the reaction SiBr3CH3* → SiBr3* + CH3* on Si-terminated hexagonal MoSi2(10-11) | RPBE//rev-vdW-DF2 (remark: the reactant is unbound in this method, so this means little) | activation energy (Ea) relative to the adsorbed reactant state: 1.77 eV
anatase (titania), Sn substituting for Ti | DD-RSH-CAM (remark: a charge may not be stable; the carriers may be the host's own) | (+2/+1) thermodynamic transition level above the valence band edge: 1.29 eV | (+2/+1) thermodynamic transition level below the conduction band edge: 3.37 eV